First-principles data

At the HSE06 level, a substitutional Al impurity at the Si site (9-fold site) in Zr$_{5}$Si$_{3}$ (space group Fmmm) (1 out of 12) shows a substitution energy of 1.48 eV.
At the HSE06 level, a substitutional Cu impurity at the Cd site (site 3 of 6) in ZnCd$_{6}$STe$_{6}$ (space group P1) (1 out of 12) (remark: doubtful: it includes the strain energy of another functional's geometry) shows a substitution energy of 1.52 eV.
At the PET-OMAD-S (machine-learned potential) level, a substitutional S impurity at the C site (next to 4 Mo and 2 W) in MoWC$_{2}$ (space group Imm2) (1 out of 16) shows a substitution energy of 0.51 eV.
According to PBEsol, a substitutional K impurity at the Sr site in Sn$_{4}$AlAg$_{3}$Sr$_{2}$ (space group C222) (1 out of 6) has a substitution energy of 1.37 eV.